Simulation summary

triclinic AlGaMgS2Te2 in P1 by AK13 → directionally averaged hole effective mass (harmonic mean) 1.696 m_e
tetragonal In2N4ZnZr in I-4 by r2SCAN (remark: doubtful) → directionally averaged hole effective mass (harmonic mean) 1.796 m_e
rhombohedral In3O6Sc in R-3 by LDA → directionally averaged hole effective mass (harmonic mean) 2.109 m_e
rhombohedral FeLiO6Zr2 in R3 by PBEsol (remark: doubtful) → directionally averaged hole effective mass (harmonic mean) 3.333 m_e
tetragonal As4HfPt4Ti2 in I-42m by r2SCAN → directionally averaged hole effective mass (harmonic mean) 0.444 m_e
orthorhombic MgPb2S2Se in Immm by AM05 → directionally averaged hole effective mass (harmonic mean) 0.233 m_e
Cu2CdSiO4 in C2/m by r2SCAN (remark: doubtful) → directionally averaged hole effective mass (harmonic mean) 1.960 m_e
MgTiRhGa in F-43m by r2SCAN → directionally averaged hole effective mass (harmonic mean) 0.873 m_e